[r²SCAN] RbAcSeTe (R3m): volume per atom = 40.2 A^3/atom